Calculated properties

## monoclinic ordered Zr0.5Ti0.5O2 (space group C2/m)
SevenNet-l3i5 (machine-learned potential) results
volume: 13.3 Å³/atom

## GaN, neutral missing Ga atom, 36-atom cell, N-rich
DFT-PBE results
formation energy: 6.00 eV

## Ta3Zr3Sn2 (space group Pmm2)
LAK results
density of states within about 0.4 eV of the Fermi level: 1.083 states/eV per atom

## InGaP2 (space group P3m1), (11-20) surface, 4.0 Å film
DFT (LDA) results
ionization energy: 5.86 eV

## cuprite (Cu2O), (111) surface, 4.9 Å film
vdW-DF-cx results
theoretical smallest direct gap: 0.832 eV
measured: bulk Cu2O (Pn-3m): band gap = 2.1 eV (direct)

## monoclinic IrNi2Pt2Al5 (space group Cm)
DFT-PBEsol results
mean distance from Pt to its 10 nearest neighbours: 2.622 Å

## monoclinic CuSnO2 (space group Pm)
DFT-PBE results
density of states within about 0.4 eV of the Fermi level: 0.346 states/eV per atom

## Pt2GeSi (space group Pmma), (100) surface, 9.9 Å film
DFT-PBE results
surface energy: 0.53 J/m2

## monoclinic GaVC2 (space group Cm)
DFT-PBEsol results
theoretical widest gap near the Fermi level: 0.318 eV
theoretical gap between filled and empty levels: 0.318 eV

## orthorhombic MgCd2Te3 (space group Imm2), (010) surface, 20.6 Å film
PBE+D3 results
electron affinity: 3.95 eV

## Bi2Sb4Se9, sheet
r2SCAN+rVV10 results
theoretical band gap: 0.81 eV

## HfPtSi2 (space group Pmn21)
DFT-PBE results
density of states within about 0.2 eV of the Fermi level: 0.290 states/eV per atom